compound; symmetry; system; theory; remark; result
CaVSeO6; P-31c; -; r2SCAN and HSE06; -; static k value 13.1
chalcopyrite AgGaSe2; -; -; r2SCAN+rVV10; -; "d_NN(Ga–Se) 2.41 Å; d_NN(Ag–Se) 2.63 Å"
Mg2InSbN4; Pmn21; calculated at 300 K; r2SCAN; -; "third-order anharmonic force in classically sampled thermal configurations as a percent of the harmonic force 16; percentage contribution of four-phonon processes to the scattering of heat-carrying phonons 4; percentage contribution of tunneling to thermal conductivity 0.00"
NiRhNbO6; P42nm; -; HSE06; -; "high-frequency relative permittivity 11.3; index of refraction (n) 3.35; double refraction 0.142; reflectivity below the band gap 0.292; α_el 17.9 Å³ per formula unit"
Cu2InGaTe4; I-42m; p-type carriers; r2SCAN with spin–orbit coupling; The undoped crystal's own electrons and holes change the coefficient by 10 μV/K or more up to 10¹⁸ per cm³ at 300 K, up to 10¹⁹ at 600 K and up to 10²⁰ at 900 K, and the second set's often at heavier doping and lower temperature too. Those values, of which some even have their sign reversed, hang on the gap, and on giving electrons and holes the same relaxation time. r2SCAN usually makes a gap too narrow. HSE06 gives these bands a gap of 0.62 eV; "thermoelectric power (TEP) at 600 K with doping of 1e+18 per cubic centimetre -82 μV K⁻¹; thermoelectric power (TEP) at 600 K with doping of 1e+19 per cubic centimetre 106 μV K⁻¹; thermoelectric power (TEP) at 600 K with doping of 1e+20 per cubic centimetre 161 μV K⁻¹; thermoelectric power (TEP) at 600 K with doping of 1e+21 per cubic centimetre 67 μV K⁻¹"
CrAsSe4; C2/m; calculated at 300 K; r2SCAN+rVV10; -; "third-order anharmonic force in classically sampled thermal configurations as a percent of the harmonic force 20; percentage contribution of four-phonon processes to the scattering of heat-carrying phonons 6; percentage contribution of tunneling to thermal conductivity 1"
SrAuScSe3; P21/m; -; HSE06 with spin–orbit coupling; -; "intrinsic carrier density at 300 K 6.2e+14 per cm³; intrinsic carrier density at 600 K 2.9e+17 per cm³; intrinsic carrier density at 900 K 3e+18 per cm³"
arsenopyrite-type RuSbTe; -; conduction electrons; r2SCAN with spin–orbit coupling; The undoped crystal's own electrons and holes change the coefficient by 10 μV/K or more up to 10¹⁸ per cm³ at 600 K and up to 10¹⁹ at 900 K, and the second set's often at heavier doping and lower temperature too. Those values, of which some even have their sign reversed, hang on the gap, and on giving electrons and holes the same relaxation time. r2SCAN usually makes a gap too narrow. HSE06 gives these bands a gap of 1.05 eV; "(S²σ/τ)_max at T = 300 K 16 ×10¹⁰ W/(m K² s); (S²σ/τ)_max at T = 600 K 39 ×10¹⁰ W/(m K² s); (S²σ/τ)_max at T = 900 K 54 ×10¹⁰ W/(m K² s)"